{"compound": "KLaSe2", "space_group": "R-3m", "method": "HISS", "volume [Å³/atom]": 32}
{"compound": "RuW", "space_group": "Pm-3m", "method": "r²SCAN", "volume [Å³/atom]": 15}
{"compound": "Ge2Nb", "space_group": "I4/mmm", "method": "HSE06", "volume [Å³/atom]": 16}
{"compound": "CdCu4", "space_group": "I4/m", "method": "PET-OMAD-S (machine-learned potential)", "volume [Å³/atom]": 13}